Simulation summary

Formula	System	Theory	Remark	A_iso(¹¹⁵In) [MHz]	Weakest principal hyperfine coupling to the indium-115 nucleus [MHz]	Second-strongest principal hyperfine coupling to the indium-115 nucleus [MHz]	¹¹⁵In HFCC (largest-magnitude principal component) [MHz]
amorphous InGaZnO4 of low density (5.53 g/cm³)	In atom (neighbours O at 2.07, 2.15, 2.23, 2.24, 2.25 and 2.34 Å; nearest metal Ga at 3.09 Å; 4.01 Å from the defect) at an O vacancy (charge +1; the missing O was bonded to 2 In and 1 Zn; nearest metals In at 2.1 Å, In at 2.1 Å, Zn at 2.7 Å, Zn at 3.6 Å and Zn at 3.7 Å)	LAK on r2SCAN geometries	not checked against measurements; a learned potential made the glass; it may ionize in a larger cell; the isotropic part lacks core polarization; this form is never the stable one in HSE06	58.0	57.6	57.9	58.4
amorphous In-Ga-Zn-O (In:Ga:Zn = 5:1:3)	In atom (neighbours O at 2.12, 2.19, 2.21, 2.26 and 2.26 Å; nearest metal In at 3.11 Å; 2.02 Å from the defect) with the most spin in its sphere at an O vacancy (charge +1; the missing O was bonded to 4 In; nearest metals In at 2.0 Å, In at 2.0 Å, In at 2.3 Å, In at 3.6 Å and In at 3.7 Å)	LAK on r2SCAN geometries	not checked against measurements; a learned potential made the glass; it may ionize in a larger cell; the isotropic part lacks core polarization; this form is never the stable one in HSE06	1383	1334	1336	1479
amorphous In-Zn oxide (In:Zn = 1:3)	In atom (neighbours O at 2.10, 2.16, 2.20, 2.21, 2.35 and 2.52 Å; nearest metal Zn at 3.12 Å; 4.36 Å from the defect) at an O vacancy (charge +1; the missing O was bonded to 1 In and 3 Zn; nearest metals Zn at 1.9 Å, Zn at 2.0 Å, Zn at 2.4 Å, In at 2.6 Å and Zn at 3.1 Å)	LAK on r2SCAN geometries	not checked against measurements; a learned potential made the glass; it may ionize in a larger cell; the isotropic part lacks core polarization; this form is never the stable one in HSE06	72.0	72.0	72.0	73.0
amorphous form of In2O3	In atom (neighbours O at 2.06, 2.08, 2.11 and 2.16 Å; nearest metal In at 3.32 Å; 4.98 Å from the defect) at an O vacancy (charge +1; the missing O was bonded to 4 In; nearest metals In at 2.0 Å, In at 2.2 Å, In at 2.3 Å, In at 2.7 Å and In at 3.4 Å)	HSE06 on r2SCAN geometries	not checked against measurements; a learned potential made the glass; it may ionize in a larger cell; this method's Ga and In couplings were 30 to 70% too small in two measured radicals; the isotropic part lacks core polarization; this form is never the stable one in HSE06	141	138	139	146